Simulation summary

Crystal & System & Functional & Remark & O 1s core-electron binding energy (CEBE) from the adsorbate-free substrate's vacuum level on a scale anchored to one measured line [eV] & O 1s CLS relative to the substrate component [eV] \\
\hline
α-cristobalite SiO2(101) with 4.9 Q³ silanols/nm² & surface O atom (bonded to Si, and to Si of the adsorbate; 0.1 Å above the adsorbate-free surface's top heavy atom) beside the adsorbed product of the step O-SiMe2(NMe2)* + H → O-SiMe(NMe2)* + CH4 (earlier: SiMe2(NMe2)2 binds at O-H and loses NMe2 as HNMe2), coverage 0.61 per nm² & HSE06 ΔSCF on r2SCAN+rVV10 geometries & its lab check passed, but had no case like this; the product may have lower forms & 537.63 & -0.32 \\
hydroxylated m-HfO2(-111) slab with 2.3 singly coordinated and 2.3 bridge-bonded OH groups per nm² of surface & O atom (in C6H18HfN3O3; bonded to H and O; donating an H bond to O) of the adsorbed product of the step O-Hf(NMe2)3* + O3 → O-Hf(NMe2)2(NMeCH2-OOOH)* (earlier: Hf(NMe2)4 binds at O-H and loses NMe2 as HNMe2), coverage 0.76 per nm² & PBEsol ΔSCF on r2SCAN+rVV10 geometries & its lab check passed, but had no case like this; the product may have lower forms; less sure, as electrons probably drifted into a level that the hole pulls down & 538.52 & 3.17 \\
bare alpha-Al2O3 (0001) & surface O atom (bonded to 3 Al, and to In of the adsorbate; 0.2 Å below the adsorbate-free surface's top heavy atom; one of 3 alike) beside reacted InMe3 (split into CH3In (on O) and 2 × CH3 (on Al)), coverage 0.73 per nm² & HSE06 ΔSCF on r2SCAN+rVV10 geometries & its lab check passed, but had no case like this; other products may be lower & 535.78 & 0.54 \\